Calculated properties

Crystal & Symmetry & Case & Method & Remark & Result \\
\hline
a-Al$_2$O$_3$ with 7.2 surface OH sites per nm² & - & band of the Al-O stretch of OH bonded to Al (one mode per cell) at the reacting site before the step O-H* + SiMe3(NMe2) → O-SiMe3* + HNMe2, 1.1 nm² per periodic cell & r2SCAN+rVV10 & not checked against measurements; one small patch, and a learned potential made the glass & infrared intensity (per cell, field normal to the surface) 31 km/mol \\
the gas-phase ligand exchange NbH2F3 + AlH3 → NbH3F2 + AlH2F & - & - & ωB97X-D3(BJ) & - & reaction entropy at 298 K and 1 bar 13.2 J/(mol K); zero-point contribution to the reaction enthalpy 2.5 kJ/mol \\
3C-silicon carbide & - & Si-site Ru, total magnetic moment 1 μB for q = +1 and 0 μB for q = 0 & HSE06 hybrid DFT & - & transition level above valence band (+1/0) 0.80 eV; transition level below conduction band (+1/0) 1.43 eV \\
α-cristobalite SiO2(101) with 4.9 single silanols per nm² & - & reaction O-H* + BCl3 + MeNH2 → O-BCl2* + MeNH2·HCl (first ligand exchange), 1.63 nm² cell & HSE06-D3(BJ)//r2SCAN+rVV10 with a ωB97M-V cluster correction & not checked against measurements & co-adsorption energy of both molecules before reaction (negative if bound) -2.32 eV; reaction energy (from the separated reactants to the separated products) -1.14 eV; reaction energy (from the separated reactants to the adsorbed products, before desorption) -2.61 eV; desorption energy of the gaseous product 1.47 eV \\
TiI4/C54-TiSi2(111) (Si termination, CH3 precoverage 8.8 nm⁻²) & - & A = 1.36 nm² & rev-vdW-DF2 & the surface itself rearranges; may include a further rebuilding of the surface & net Bader charge on the adsorbate -0.23 e; work function change on adsorption 0.88 eV; highest harmonic wavenumber of the adsorbate 313 cm-1 \\
amorphous In-Ga-Zn-O (In:Ga:Zn = 2:1:2) & - & Zn atom (bonded to 4 O; to 5 O without the defect; 2.03 Å from the defect) at an O vacancy (charge +2; the missing O was bonded to 2 In, 1 Ga and 1 Zn; nearest metals Zn at 2.0 Å, Ga at 2.5 Å, In at 2.6 Å, In at 2.7 Å and Ga at 2.8 Å) & HSE06 on r2SCAN geometries & such values missed their lab check; a learned potential made the glass; the sign means little, as η is near 1 & quadrupole coupling C_Q of ⁶⁷Zn 22.0 MHz \\
MoOCl4 adsorbed on Si-terminated tetragonal MoSi2(112) precovered with 5.6 I per nm² & - & 1.24 nm² cell & optB88-vdW//rev-vdW-DF2 & the same calculation in rev-vdW-DF2 missed its lab check on clean surfaces; the surface itself rearranges; the layer rearranges into a higher form than its reference, and a lower one may exist; the search may have missed a lower arrangement of the layer & adsorption energy (negative if bound) -1.52 eV \\
a-InZnO (In:Zn = 1:1) & - & 11 O atoms (those within 4 Å of the defect) at an O vacancy (charge 0; the missing O was bonded to 3 In; nearest metals In at 2.0 Å, In at 2.3 Å, In at 2.6 Å, Zn at 3.2 Å and Zn at 3.3 Å) & r2SCAN meta-GGA & not checked against measurements; a learned potential made the glass; it may ionize in a larger cell & mean initial-state O 1s binding-energy shift (relative to the same atoms without the defect) 0.18 eV \\
Ag$_3$Sn & Pmmn, No. 59 & D0a, axes ordered b < c < a, [001] tension with all other stress components relaxed to zero & r2SCAN meta-GGA & not checked against measurements; approximate; only a few wavevectors were tested & true stress at the first instability (an elastic one) 4.78 GPa; engineering tensile strain at the first instability 16.4 % \\
Pd$_2$Al$_3$ & P$\bar{3}$m1, No. 164 & D5₁₃ structure, uniaxial tension along [2$\bar{1}$$\bar{1}$0], all other stress components relaxed & r2SCAN meta-GGA & - & distance between the Pd-Al neighbours that the load stretches most (at 0% tensile strain) 2.565 Å; distance between the Pd-Al neighbours that the load stretches most (at 1% tensile strain) 2.579 Å; distance between the Pd-Al neighbours that the load stretches most (at 2.5% tensile strain) 2.601 Å; distance between the Pd-Al neighbours that the load stretches most (at 5% tensile strain) 2.641 Å; distance between the Pd-Al neighbours that the load stretches most (at 7.5% tensile strain) 2.681 Å; distance between the Pd-Al neighbours that the load stretches most (at 10% tensile strain) 2.723 Å \\
wurtzite GaN & P63mc & Au on Ga's site, charge 0, spin 1, about Cs symmetry, nucleus: Au with 4 N at 2.12 to 2.20 Å, part of the defect and with the most spin & DD-PBE0 on HSE06 geometries & the ground state is unsure & net spin on the atom (in its Voronoi cell) 0.625 electrons \\
bare (010) surface of β-Ga$_2$O$_3$ & - & reaction Ga* + 3 HCl(g) + PEt3(g) → Ga vacancy holding 3 H + GaCl3(PEt3)(g) at a top Ga atom (originally bonded to 3 O), 1.37 nm² slab cell & r2SCAN+rVV10 & not checked against measurements; the surface is metastable, as it has a lower form & overall reaction energy per atom removed -5.74 eV \\
amorphous In-Ga-Zn-O (In:Ga:Zn = 3:2:1) & - & Ga atom (bonded to 4 O; 2.51 Å from the defect) at an O vacancy (charge +2; the missing O was bonded to 1 In, 1 Ga and 1 Zn; nearest metals In at 2.2 Å, Ga at 2.5 Å, Zn at 2.7 Å, Zn at 2.7 Å and In at 3.5 Å) & r2SCAN meta-GGA & not checked against measurements; a learned potential made the glass; without the cell's charged background, about 0.2 eV higher per unit of positive charge; with the core hole its sign may differ & initial-state Ga 1s binding-energy shift (relative to its element's mean in the defect-free film) 0.31 eV; initial-state Ga 1s binding-energy shift (relative to the same atom without the defect) 0.40 eV \\
the reaction AlClI2* → AlClI* + I* on Al/Cu-terminated θ-CuAl2(101) & - & - & optB88-vdW//rev-vdW-DF2 & the same calculation in rev-vdW-DF2 missed its lab check & activation barrier from the adsorbed reactant 0.00 eV; energy of the transition state relative to the gas-phase reactant -1.89 eV \\
diffusion of O toward the bulk at the stepped Rh(211) surface & - & θ_O = 9.9 nm⁻² (7 atoms/cell), least-bound adatom, IS: lowest on-surface minimum, FS: lowest subsurface minimum at depth ≤ 2.15 Å, rest of the adlayer still adsorbed & r2SCAN+rVV10 + harmonic transition-state theory on rescaled rev-vdW-DF2 geometries and vibrations & not checked against measurements; the slab may have a lower magnetic state; rough, as the saddle is mainly a motion of other atoms; the saddle leads to a state with another adatom moved & log10 of the rate constant in s⁻¹ (200 °C) 0.3; log10 of the rate constant in s⁻¹ (300 °C) 2.5; log10 of the rate constant in s⁻¹ (400 °C) 4.1 \\
am-HfO$_2$ with a surface F concentration of 6.7 at./nm² & - & surface Hf atom (bonded to 5 O and F, and to C of the adsorbate; 3.3 Å below the adsorbate-free surface's top heavy atom) beside intact adsorbed GaMe3, adsorbed at a surface density of 0.84 × 10¹⁴ per cm² & r2SCAN on r2SCAN+rVV10 geometries & one small patch, and a learned potential made the glass; the surface is metastable, as it has a lower form & Bader charge of Hf (ground state) 2.62 e; Bader charge of Hf (with the core hole, counting its charge) 2.72 e \\